First-principles data

LiTlMgGeSe₄ (No. 82)
functional: r²SCAN
energy of formation: -0.86 eV/atom

RbSrGa(PO₄)₂ (No. 21)
functional: r²SCAN
shear modulus: 11 GPa
Young's modulus: 30 GPa